First-principles data

Formula & Space group & Functional & R at λ = 450 nm [%] & R at λ = 550 nm [%] & R at λ = 633 nm [%] & R at λ = 650 nm [%] \\
\hline
Ba$_2$Pd$_6$GeBi & No. 12 & DFT-r2SCAN & 51 & 51 & 50 & 50 \\
Y2Rh2O7 & Fd-3m & DFT-r2SCAN & 26 & 21 & 17 & 16 \\
AuSbSe & No. 8 & r2SCAN+rVV10 & 56 & 59 & 58 & 57 \\
Mg$_2$CuZn & No. 123 & DFT-r2SCAN & 84 & 87 & 87 & 87 \\
Mg$_4$Rh$_2$CuAu & No. 166 & DFT-r2SCAN & 55 & 53 & 64 & 66 \\
Mg$_6$Pd$_7$Al$_{16}$ & No. 225 & DFT-r2SCAN & 59 & 63 & 66 & 67 \\
BaMgZnBi$_2$ & No. 156 & r2SCAN+rVV10 & 47 & 43 & 44 & 44 \\
LaPdP & No. 187 & DFT-r2SCAN & 43 & 45 & 54 & 54 \\
Mg$_2$Ni$_2$Al & No. 71 & DFT-r2SCAN & 52 & 56 & 58 & 58 \\
Ir$_3$Sn$_7$ & No. 229 & DFT-r2SCAN & 53 & 53 & 49 & 49 \\
Fe$_5$Ga$_3$ & No. 65 & DFT-r2SCAN & 48 & 57 & 60 & 60 \\
Mg$_5$Ag$_4$Zn$_2$ & No. 2 & DFT-r2SCAN & 79 & 73 & 67 & 67 \\